Q: What does SevenNet-l3i5 (machine-learned potential) give for intermetallic WRu3 in P63/mmc, #194?
A: The volume is 14.4 A^3/atom.

Q: What does PET-OMat-S (machine-learned potential) give for Sn2CN4 in Aea2?
A: The volume is 19.7 A^3/atom.